Calculated properties

We ran r²SCAN on an O atom (bonded to 3 In and 1 Zn; 2.63 Å from the defect) at an O vacancy holding two H (charge 0; as two H on metals; the missing O was bonded to 2 In and 2 Zn; nearest metals Zn at 2.0 Å, In at 2.1 Å, Zn at 2.5 Å, In at 2.7 Å and In at 3.4 Å) in amorphous In-Zn mixed oxide with a molar In-to-Zn ratio of 1:1 (remark: not checked against measurements; a learned potential made the glass; the structure isn't a minimum in HSE06; with the core hole its sign may differ) and found that its O 1s BE shift (initial state only) vs. mean O BE of the defect-free film is 0.35 eV and its initial-state contribution to the O 1s binding energy shift, referenced to the same atom with no defect present is 0.17 eV.
We ran r²SCAN on an O atom (bonded to 1 In and 2 Ga; 3.67 Å from the defect) at an O vacancy holding two H (charge +2; as one H on metal and a hydroxyl; the missing O was bonded to 3 Ga; nearest metals Ga at 1.9 Å, Ga at 2.2 Å, Ga at 2.3 Å, In at 3.5 Å and Ga at 3.7 Å) in amorphous In-Ga mixed oxide with a molar In-to-Ga ratio of 1:5 (remark: not checked against measurements; a learned potential made the glass; without the cell's charged background, about 0.2 eV higher per unit of positive charge; with the core hole its sign may differ) and found that its O 1s BE shift (initial state only) vs. mean O BE of the defect-free film is -0.02 eV and its initial-state contribution to the O 1s binding energy shift, referenced to the same atom with no defect present is 0.03 eV.
When an O atom (bonded to 1 In and 4 Zn; 2.83 Å from the defect) at interstitial H (charge -1; as H on metal; nearest metals Zn at 1.7 Å, Zn at 1.9 Å, Zn at 2.5 Å, Zn at 2.8 Å and Zn at 3.1 Å) in amorphous In-Ga-Zn oxide (In:Ga:Zn = 2:1:3) is calculated with r²SCAN (remark: not checked against measurements; a learned potential made the glass; usually not the lowest form at this charge; includes a lasting rearrangement of the glass; without the cell's charged background, about 0.2 eV higher per unit of positive charge; with the core hole its sign may differ), the O 1s BE shift (initial state only) vs. mean O BE of the defect-free film is 0.55 eV and the initial-state contribution to the O 1s binding energy shift, referenced to the same atom with no defect present is -0.22 eV.
We ran r²SCAN on an O atom (bonded to 2 In and 2 Zn; 3.35 Å from the defect) at an O vacancy holding one H (charge -1; as H on metal; the missing O was bonded to 3 In and 2 Zn; nearest metals In at 1.8 Å, Zn at 2.1 Å, In at 2.3 Å, In at 2.8 Å and Zn at 2.9 Å) in amorphous In-Zn mixed oxide with a molar In-to-Zn ratio of 1:2 (remark: not checked against measurements; a learned potential made the glass; it may ionize in a larger cell; metals trap two of the electrons, and in HSE06 such forms are almost never as stable as charge +1; without the cell's charged background, about 0.2 eV higher per unit of positive charge; with the core hole its sign may differ) and found that its O 1s BE shift (initial state only) vs. mean O BE of the defect-free film is 0.23 eV and its initial-state contribution to the O 1s binding energy shift, referenced to the same atom with no defect present is 0.27 eV.
We ran r²SCAN on an O atom (neighbours Zn at 1.91 Å (which has 4 O), Zn at 1.96 Å (5 O), Zn at 2.03 Å (4 O), Zn at 2.05 Å (4 O); 2.58 Å from the defect) at interstitial H (charge -1; as H on metal; nearest metals Zn at 1.8 Å, Zn at 1.8 Å, Zn at 2.5 Å, Zn at 2.7 Å and In at 3.0 Å) in amorphous multicomponent oxide with In, Ga and Zn cations in a mole ratio of 1:1:2 (remark: not checked against measurements; a learned potential made the glass; usually not the lowest form at this charge; without the cell's charged background, about 0.2 eV higher per unit of positive charge; with the core hole its sign may differ) and found that its O 1s BE shift (initial state only) vs. mean O BE of the defect-free film is -0.28 eV and its initial-state contribution to the O 1s binding energy shift, referenced to the same atom with no defect present is -0.55 eV.
When an O atom (bonded to 3 Ga; 2.78 Å from the defect) at an O vacancy with one H 2.8 Å away (charge -1; as H on metal; the missing O was bonded to 2 Ga and 1 Zn; the metals nearest to the vacant site are Ga at 1.5 Å, Ga at 1.5 Å, Zn at 2.6 Å, Ga at 3.5 Å and Zn at 3.5 Å) in amorphous Ga-Zn mixed oxide with a molar Ga-to-Zn ratio of 2:1 is calculated with r²SCAN (remark: not checked against measurements; a learned potential made the glass; metals trap two of the electrons; without the cell's charged background, about 0.2 eV higher per unit of positive charge; with the core hole its sign may differ), the O 1s BE shift (initial state only) vs. mean O BE of the defect-free film is 0.36 eV and the initial-state contribution to the O 1s binding energy shift, referenced to the same atom with no defect present is -0.28 eV.
We ran r²SCAN on an O atom (bonded to 4 In; 2.49 Å from the defect) at an O vacancy holding two H (charge 0; as two H on metals; the missing O was bonded to 4 In; nearest metals In at 2.0 Å, In at 2.2 Å, In at 2.3 Å, In at 2.4 Å and In at 3.3 Å) in In₂O₃ (amorphous) (remark: not checked against measurements; a learned potential made the glass; with the core hole its sign may differ) and found that its O 1s BE shift (initial state only) vs. mean O BE of the defect-free film is -0.05 eV and its initial-state contribution to the O 1s binding energy shift, referenced to the same atom with no defect present is 0.17 eV.
When an O atom (bonded to 3 In and 1 Ga; 2.26 Å from the defect) at interstitial H (charge -1; as a hydroxyl; nearest metals In at 2.4 Å, Ga at 2.6 Å, In at 2.6 Å, In at 2.7 Å and In at 2.8 Å) in amorphous In-Ga mixed oxide with a molar In-to-Ga ratio of 3:1 is calculated with r²SCAN (remark: not checked against measurements; a learned potential made the glass; it may ionize in a larger cell; metals trap two of the electrons, and in HSE06 such forms are almost never as stable as charge +1; without the cell's charged background, about 0.2 eV higher per unit of positive charge; with the core hole its sign may differ), the O 1s BE shift (initial state only) vs. mean O BE of the defect-free film is -0.18 eV and the initial-state contribution to the O 1s binding energy shift, referenced to the same atom with no defect present is 0.00 eV.
We ran r²SCAN on an O atom (bonded to 4 In; 2.97 Å from the defect) at an O vacancy (charge +2; the missing O was bonded to 4 In; nearest metals In at 2.2 Å, In at 2.4 Å, In at 2.5 Å, In at 2.7 Å and In at 3.6 Å) in amorphous In-Ga-Zn oxide (In:Ga:Zn = 4:1:1) (remark: not checked against measurements; a learned potential made the glass; without the cell's charged background, about 0.2 eV higher per unit of positive charge; with the core hole its sign may differ) and found that its O 1s BE shift (initial state only) vs. mean O BE of the defect-free film is 0.59 eV and its initial-state contribution to the O 1s binding energy shift, referenced to the same atom with no defect present is 0.38 eV.
We ran r²SCAN on an O atom (bonded to 3 In and 1 Zn; 3.81 Å from the defect) at an O vacancy holding two H (charge 0; as two H on metals; the missing O was bonded to 4 In; nearest metals In at 2.1 Å, In at 2.3 Å, In at 2.4 Å, In at 2.8 Å and Zn at 3.7 Å) in amorphous In-Zn mixed oxide with a molar In-to-Zn ratio of 2:1 (remark: not checked against measurements; a learned potential made the glass; with the core hole its sign may differ) and found that its O 1s BE shift (initial state only) vs. mean O BE of the defect-free film is -0.12 eV and its initial-state contribution to the O 1s binding energy shift, referenced to the same atom with no defect present is 0.15 eV.
When an O atom (bonded to 1 In, 1 Ga and 2 Zn; 3.32 Å from the defect) at interstitial H (charge +1; as a hydroxyl; nearest metals Ga at 2.5 Å, Ga at 2.5 Å, Zn at 2.9 Å, In at 3.0 Å and In at 3.9 Å) in amorphous multicomponent oxide with In, Ga and Zn cations in a mole ratio of 1:2:1 is calculated with r²SCAN (remark: not checked against measurements; a learned potential made the glass; without the cell's charged background, about 0.2 eV higher per unit of positive charge; with the core hole its sign may differ), the O 1s BE shift (initial state only) vs. mean O BE of the defect-free film is 0.47 eV and the initial-state contribution to the O 1s binding energy shift, referenced to the same atom with no defect present is 0.36 eV.
We ran r²SCAN on an O atom (bonded to 1 Ga and 3 Zn; 3.19 Å from the defect) at an O vacancy holding one H (charge -1; as H on metal; the missing O was bonded to 1 Ga and 3 Zn; nearest metals Zn at 1.7 Å, Ga at 2.1 Å, Zn at 2.5 Å, Zn at 2.8 Å and In at 2.8 Å) in amorphous multicomponent oxide with In, Ga and Zn cations in a mole ratio of 2:1:2 (remark: not checked against measurements; a learned potential made the glass; it may ionize in a larger cell; metals trap two of the electrons, and in HSE06 such forms are almost never as stable as charge +1; without the cell's charged background, about 0.2 eV higher per unit of positive charge; with the core hole its sign may differ) and found that its O 1s BE shift (initial state only) vs. mean O BE of the defect-free film is -0.85 eV and its initial-state contribution to the O 1s binding energy shift, referenced to the same atom with no defect present is -0.49 eV.
When an O atom (bonded to 1 In and 2 Ga; 3.52 Å from the defect) at an O vacancy with one H 3.6 Å away (charge -1; as H on metal; the missing O was bonded to 2 In and 1 Zn; the metals nearest to the vacant site are Zn at 1.4 Å, Ga at 1.5 Å, In at 2.4 Å, Zn at 2.9 Å and Zn at 3.5 Å) in a-InGaZnO₄ obtained at a quenching rate of 3 K ps⁻¹ is calculated with r²SCAN (remark: not checked against measurements; a learned potential made the glass; metals trap two of the electrons, and in HSE06 such forms are almost never as stable as charge +1; without the cell's charged background, about 0.2 eV higher per unit of positive charge; with the core hole its sign may differ), the O 1s BE shift (initial state only) vs. mean O BE of the defect-free film is -0.21 eV and the initial-state contribution to the O 1s binding energy shift, referenced to the same atom with no defect present is 0.02 eV.
We ran r²SCAN on an O atom (bonded to 2 Ga and 2 Zn; 3.40 Å from the defect) at interstitial H (charge +1; as a hydroxyl; nearest metals Ga at 2.5 Å, Zn at 2.6 Å, Zn at 2.7 Å, Ga at 2.8 Å and Zn at 3.0 Å) in amorphous Ga-Zn mixed oxide with a molar Ga-to-Zn ratio of 1:2 (remark: not checked against measurements; a learned potential made the glass; includes a lasting rearrangement of the glass; without the cell's charged background, about 0.2 eV higher per unit of positive charge; with the core hole its sign may differ) and found that its O 1s BE shift (initial state only) vs. mean O BE of the defect-free film is 0.14 eV and its initial-state contribution to the O 1s binding energy shift, referenced to the same atom with no defect present is 0.23 eV.
When an O vacancy (charge 0) in amorphous In-Ga mixed oxide with a molar In-to-Ga ratio of 1:2 is calculated with r²SCAN (remark: not checked against measurements; a learned potential made the glass; with the core hole its sign may differ; some sites may ionize in a larger cell; some sites include a lasting rearrangement of the glass), the average over 33 defect sites of the mean initial-state O 1s core-level binding-energy shift of O atoms within 4 Å of the defect, relative to the same atoms without the defect is 0.01 eV, the initial-state O 1s binding energy shift (averaged over O atoms within 4 Å of the defect, relative to the same atoms in the defect-free structure, minimum of 33 sites) is -0.24 eV, the initial-state O 1s core-electron binding energy shift (ΔCEBE) from the same atoms in the defect-free host, averaged over O within 4 Å of the defect, maximum of 33 sites sampled is 0.18 eV and the 1σ scatter of initial-state O 1s core-level binding-energy shifts over 33 sites, each averaged over the O within 4 Å of the defect, with respect to the same atoms in the defect-free structure is 0.09 eV.
When an O atom (bonded to 1 In and 2 Zn; to 1 In and 3 Zn without the defect; 3.06 Å from the defect) at an O vacancy with one H 3.0 Å away (charge -1; as H on metal; the missing O was bonded to 1 In and 3 Zn; the metals nearest to the vacant site are Zn at 1.4 Å, Zn at 1.5 Å, In at 2.1 Å, Zn at 2.5 Å and Zn at 3.2 Å) in amorphous In-Zn mixed oxide with a molar In-to-Zn ratio of 1:3 is calculated with r²SCAN (remark: not checked against measurements; a learned potential made the glass; it may ionize in a larger cell; metals trap two of the electrons, and in HSE06 such forms are almost never as stable as charge +1; without the cell's charged background, about 0.2 eV higher per unit of positive charge; with the core hole its sign may differ), the O 1s BE shift (initial state only) vs. mean O BE of the defect-free film is -0.34 eV and the initial-state contribution to the O 1s binding energy shift, referenced to the same atom with no defect present is -0.09 eV.
When an O atom (bonded to 1 In and 3 Zn; 3.42 Å from the defect) at an O vacancy (charge +2; the missing O was bonded to 1 In and 3 Zn; nearest metals Zn at 2.0 Å, Zn at 2.2 Å, Zn at 2.5 Å, In at 2.6 Å and In at 3.3 Å) in amorphous In-Zn oxide (In:Zn = 1:5) is calculated with r²SCAN (remark: not checked against measurements; a learned potential made the glass; without the cell's charged background, about 0.2 eV higher per unit of positive charge; with the core hole its sign may differ), the O 1s BE shift (initial state only) vs. mean O BE of the defect-free film is 0.23 eV and the initial-state contribution to the O 1s binding energy shift, referenced to the same atom with no defect present is 0.23 eV.
When an O atom (bonded to 2 Ga and 1 Zn; 2.94 Å from the defect) at interstitial H (charge +1; as a hydroxyl; nearest metals Ga at 2.4 Å, Ga at 2.6 Å, Ga at 2.8 Å, In at 3.1 Å and Zn at 3.1 Å) in amorphous multicomponent oxide with In, Ga and Zn cations in a mole ratio of 2:1:1 is calculated with r²SCAN (remark: not checked against measurements; a learned potential made the glass; without the cell's charged background, about 0.2 eV higher per unit of positive charge; with the core hole its sign may differ), the O 1s BE shift (initial state only) vs. mean O BE of the defect-free film is -0.27 eV and the initial-state contribution to the O 1s binding energy shift, referenced to the same atom with no defect present is 0.07 eV.
We ran r²SCAN on an O atom (bonded to 1 In, 1 Ga and 1 Zn; 3.78 Å from the defect) at an O vacancy holding one H (charge +1; as H on metal; the missing O was bonded to 3 In and 1 Zn; nearest metals In at 2.2 Å, In at 2.5 Å, Zn at 2.5 Å, In at 2.5 Å and In at 3.0 Å) in amorphous In-Ga-Zn oxide (In:Ga:Zn = 1:3:6) (remark: not checked against measurements; a learned potential made the glass; without the cell's charged background, about 0.2 eV higher per unit of positive charge; with the core hole its sign may differ) and found that its O 1s BE shift (initial state only) vs. mean O BE of the defect-free film is 0.18 eV and its initial-state contribution to the O 1s binding energy shift, referenced to the same atom with no defect present is -0.07 eV.
We ran r²SCAN on an O atom (neighbours Ga at 1.80 Å (which has 4 O), Ga at 1.83 Å (5 O), Zn at 2.07 Å (4 O)) in amorphous Ga-Zn mixed oxide with a molar Ga-to-Zn ratio of 5:1 (non-defective cell, melt-quench realization 4) (remark: not checked against measurements; a learned potential made the glass) and found that its O 1s BE shift (initial state only) vs. mean O BE of the defect-free film is -0.18 eV.
When an O atom (bonded to 3 Ga; 3.05 Å from the defect) at interstitial H (charge -1; as a hydroxyl; nearest metals Ga at 2.4 Å, Ga at 2.5 Å, Ga at 2.7 Å, Ga at 2.7 Å and Ga at 2.8 Å) in amorphous Ga2O3 is calculated with r²SCAN (remark: not checked against measurements; a learned potential made the glass; metals trap two of the electrons; without the cell's charged background, about 0.2 eV higher per unit of positive charge; with the core hole its sign may differ), the O 1s BE shift (initial state only) vs. mean O BE of the defect-free film is -0.12 eV and the initial-state contribution to the O 1s binding energy shift, referenced to the same atom with no defect present is 0.05 eV.
When an O atom (bonded to 4 In; 3.97 Å from the defect) at an O vacancy (charge +2; the missing O was bonded to 4 In; nearest metals In at 2.2 Å, In at 2.4 Å, In at 2.5 Å, In at 2.8 Å and Zn at 3.3 Å) in amorphous multicomponent oxide with In, Ga and Zn cations in a mole ratio of 3:1:1 is calculated with r²SCAN (remark: not checked against measurements; a learned potential made the glass; includes a lasting rearrangement of the glass; without the cell's charged background, about 0.2 eV higher per unit of positive charge; with the core hole its sign may differ), the O 1s BE shift (initial state only) vs. mean O BE of the defect-free film is 0.30 eV and the initial-state contribution to the O 1s binding energy shift, referenced to the same atom with no defect present is 0.17 eV.
When an O atom (of a hydroxyl; neighbours Zn at 1.89 Å (which has 4 O), Zn at 1.98 Å (4 O); H at 0.970 Å; 0.97 Å from the defect) at interstitial H (charge -1; as a hydroxyl; nearest metals Zn at 2.4 Å, Zn at 2.4 Å, Zn at 2.6 Å, Zn at 2.7 Å and Zn at 3.2 Å) in amorphous Ga-Zn mixed oxide with a molar Ga-to-Zn ratio of 1:1 is calculated with r²SCAN (remark: not checked against measurements; a learned potential made the glass; metals trap two of the electrons; includes a lasting rearrangement of the glass; without the cell's charged background, about 0.2 eV higher per unit of positive charge; with the core hole its sign may differ), the O 1s BE shift (initial state only) vs. mean O BE of the defect-free film is 0.22 eV and the initial-state contribution to the O 1s binding energy shift, referenced to the same atom with no defect present is 0.63 eV.
We ran r²SCAN on an O atom (bonded to 2 In and 2 Zn; 3.44 Å from the defect) at an O vacancy holding one H (charge +1; as H on metal; the missing O was bonded to 2 In and 1 Zn; nearest metals Zn at 1.9 Å, In at 2.2 Å, In at 2.5 Å, Zn at 3.2 Å and In at 3.2 Å) in amorphous In-Zn mixed oxide with a molar In-to-Zn ratio of 5:1 (remark: not checked against measurements; a learned potential made the glass; without the cell's charged background, about 0.2 eV higher per unit of positive charge; with the core hole its sign may differ) and found that its O 1s BE shift (initial state only) vs. mean O BE of the defect-free film is 0.16 eV and its initial-state contribution to the O 1s binding energy shift, referenced to the same atom with no defect present is 0.06 eV.